Simulation summary

r2SCAN run on SrCaSi (space group Pnma), temperature: 900, doping: 20 finished: n-type Fermi surface complexity factor N_v*K* at 10²⁰ cm⁻³ and 900 K = 1.4, n-type PF_best/PF_worst at 900 K and the optimal doping for the best axis = 1.7, p-type Fermi surface complexity factor N_v*K* at 10²⁰ cm⁻³ and 900 K = 1.4, ratio of the maximum p-type power factor along the best axis to the worst-axis power factor at the same carrier concentration and 900 K = 4.4, two-signed Seebeck coefficient at 900 K = -16 μV/K
r2SCAN run on Zr2Fe3Ga (space group P6_3/mmc) finished: modulus of rigidity (G) = 76 GPa, E = 191 GPa
r2SCAN run on MnCoGa (space group P3m1) finished: volume = 12 Å^3/atom
r2SCAN+rVV10 run on Tl3OCl (10-10) surface (space group P6_3/mmc) finished: surface formation energy = 0.2 J/m^2
r2SCAN run on Rb2CuVS4 (space group Fddd) finished: bulk modulus B = 22 GPa
HSE06 run on Cs4AsH (space group Pmmm) finished: computed electronic band gap = 0.0 eV
r2SCAN run on NaCl-type GaN finished: ρ = 7.42 g/cc, energy relative to competing phases = 475 meV/atom, cohesive energy (E_coh) = 3.99 eV per atom; vs observed: GaN (P63mc): density 6.087 g/cm³, cohesive energy 206 kcal/mol (four-coordinate structure)
HSE06 fit to orders, Monte Carlo run on MnTiO3 (space group Pnma), transition: Néel finished: Néel temperature from HSE06 energy mapping = 33 K; vs observed: MnTiO3 (MnTiO3 I, ilmenite, R-3): Néel temperature 62.3 K (heat capacity maximum)